| Compound | Symmetry | System | Functional | Remark | Result |
|---|---|---|---|---|---|
| MgZnSe2 | P-4m2 | As on Se's site, an ordered alloy | r2SCAN+rVV10 with HSE06 band edges | the host's gap may be too narrow; this method missed its lab check | charge-state transition level (0/-) referenced to the VBM 1.23 eV; charge-state transition level (0/-) under the CBM 1.71 eV |
| InAlP2 | #115 | As interstitial defect | r2SCAN with HSE06 band edges | a lower state may be missing | charge-state transition level (+/0) referenced to the VBM 1.08 eV; charge-state transition level (+/0) under the CBM 1.19 eV; charge-state transition level (0/-) referenced to the VBM 1.58 eV; charge-state transition level (0/-) under the CBM 0.68 eV |
| Al4Sb3As | P-43m | Ba on Al's site, an ordered alloy | DD-RSH-CAM | not converged with the cell's size; spin-orbit coupling matters here, and is left out; a charge may not be stable; this method missed its lab check | charge-state transition level (+/0) referenced to the VBM 0.09 eV; charge-state transition level (+/0) under the CBM 1.38 eV |
| cubic Sc2O3 | #206 | W interstitial defect | G₀W₀@r2SCAN + r2SCAN relaxation energies | a lower state may be missing; spin-orbit coupling matters here, and is left out; less sure for a partly filled d or f shell; an unsure finite-size correction; the host's gap may be too narrow; not converged with the cell's size; not checked against measurements | charge-state transition level (6+/5+) referenced to the VBM 1.63 eV |